Calculated properties

According to r2SCAN+rVV10, Th3Ni4I in No. 187 has a proportion of the equilibrium particle surface occupied by the dominant facet type of 54 % and an elongation of the equilibrium crystal shape of 1.